{"formula": "full-Heusler Fe2TiGe", "sg": "Fm-3m", "xc": "DFT (r2SCAN)", "specific heat c_v at 298 K [J/g·K]": 0.379}
{"formula": "Ba2SeO5", "sg": "I4mm", "xc": "DFT (r2SCAN)", "specific heat c_v at 298 K [J/g·K]": 0.362}
{"formula": "delafossite AgCrO2", "sg": "R-3m", "xc": "r2SCAN+U", "specific heat c_v at 298 K [J/g·K]": 0.396}
{"formula": "K3MnH5", "sg": "I4/mcm", "xc": "DFT (r2SCAN)", "specific heat c_v at 298 K [J/g·K]": 0.892}
{"formula": "AgTa2F12", "sg": "P-1", "xc": "r2SCAN+rVV10", "specific heat c_v at 298 K [J/g·K]": 0.441}
{"formula": "Tl2TiCl6", "sg": "Fm-3m", "xc": "r2SCAN+rVV10", "specific heat c_v at 298 K [J/g·K]": 0.316}
{"formula": "ordered Ba0.75Sr0.25Te", "sg": "Cmmm", "xc": "r2SCAN+rVV10", "specific heat c_v at 298 K [J/g·K]": 0.195}
{"formula": "In3AsP2", "sg": "Cc", "xc": "r2SCAN+rVV10", "specific heat c_v at 298 K [J/g·K]": 0.285}
{"formula": "cristobalite-like GeSe2", "sg": "I-42d", "xc": "r2SCAN+rVV10", "specific heat c_v at 298 K [J/g·K]": 0.304}
{"formula": "Li2Ag3PuO6", "sg": "C2/m", "xc": "DFT (r2SCAN)", "specific heat c_v at 298 K [J/g·K]": 0.362}
{"formula": "KCuZrF7", "sg": "Cmcm", "xc": "DFT (r2SCAN)", "specific heat c_v at 298 K [J/g·K]": 0.649}
{"formula": "K2ZnGe2O6", "sg": "C2221", "xc": "DFT (r2SCAN)", "specific heat c_v at 298 K [J/g·K]": 0.555}
{"formula": "ZnNi9O10", "sg": "P-1", "xc": "r2SCAN+U", "specific heat c_v at 298 K [J/g·K]": 0.537}
{"formula": "BaLaBiNiO6", "sg": "P1", "xc": "r2SCAN+U", "specific heat c_v at 298 K [J/g·K]": 0.328}
{"formula": "C12H26Cl2N2O2", "sg": "P-1", "xc": "r2SCAN+rVV10", "specific heat c_v at 298 K [J/g·K]": 1.12}
{"formula": "In2SiS3", "sg": "P-1", "xc": "r2SCAN+rVV10", "specific heat c_v at 298 K [J/g·K]": 0.379}
{"formula": "SrSiO3", "sg": "Pm-3m", "xc": "DFT (r2SCAN)", "specific heat c_v at 298 K [J/g·K]": 0.551}
{"formula": "ScWF6", "sg": "R-3", "xc": "r2SCAN+U", "specific heat c_v at 298 K [J/g·K]": 0.489}
{"formula": "monoclinic AlNbO4", "sg": "C2/m", "xc": "DFT (r2SCAN)", "specific heat c_v at 298 K [J/g·K]": 0.567}
{"formula": "Mg14ZnFeO16", "sg": "Pmmm", "xc": "r2SCAN+U", "specific heat c_v at 298 K [J/g·K]": 0.835}
{"formula": "Gd7YO12", "sg": "I212121", "xc": "DFT (r2SCAN)", "specific heat c_v at 298 K [J/g·K]": 0.300}
{"formula": "RhPTe", "sg": "P213", "xc": "DFT (r2SCAN)", "specific heat c_v at 298 K [J/g·K]": 0.257}
{"formula": "spinel HgAl2S4", "xc": "DFT (r2SCAN)", "specific heat c_v at 298 K [J/g·K]": 0.401}
{"formula": "RbH2Cl3", "sg": "C2/c", "xc": "DFT (r2SCAN)", "specific heat c_v at 298 K [J/g·K]": 0.580}